## alpha-Nb₂C (space group Pnma, #62), holes in the valence band
r2SCAN + spin-orbit coupling results
remark: The undoped crystal's own electrons and holes change the coefficient by 10 μV/K or more up to 10²¹ per cm³ at 300 K, up to 10²¹ at 600 K and up to 10²¹ at 900 K, and the second set's often at heavier doping and lower temperature too. Those values, of which some even have their sign reversed, hang on the overlap, and on giving electrons and holes the same relaxation time. r2SCAN can close a real gap
S at carrier concentration 1e+18 cm⁻³ and T = 600 K: -45 μV/K
S at carrier concentration 1e+19 cm⁻³ and T = 600 K: -45 μV/K
S at carrier concentration 1e+20 cm⁻³ and T = 600 K: -44 μV/K
S at carrier concentration 1e+21 cm⁻³ and T = 600 K: -29 μV/K

## K₂PdCl₄ (space group P4/mmm, #123), electrons as charge carriers
r2SCAN + spin-orbit coupling results
S at carrier concentration 1e+18 cm⁻³ and T = 600 K: -655 μV/K
S at carrier concentration 1e+19 cm⁻³ and T = 600 K: -458 μV/K
S at carrier concentration 1e+20 cm⁻³ and T = 600 K: -264 μV/K
S at carrier concentration 1e+21 cm⁻³ and T = 600 K: -94 μV/K

## IrPTe (space group P2₁3, #198), holes in the valence band
HSE06 + spin-orbit coupling results
S at carrier concentration 1e+18 cm⁻³ and T = 600 K: 618 μV/K
S at carrier concentration 1e+19 cm⁻³ and T = 600 K: 421 μV/K
S at carrier concentration 1e+20 cm⁻³ and T = 600 K: 232 μV/K
S at carrier concentration 1e+21 cm⁻³ and T = 600 K: 87 μV/K

## MoO₃ (space group Pc, #7), holes in the valence band
r2SCAN + spin-orbit coupling results
S at carrier concentration 1e+18 cm⁻³ and T = 600 K: 837 μV/K
S at carrier concentration 1e+19 cm⁻³ and T = 600 K: 639 μV/K
S at carrier concentration 1e+20 cm⁻³ and T = 600 K: 442 μV/K
S at carrier concentration 1e+21 cm⁻³ and T = 600 K: 256 μV/K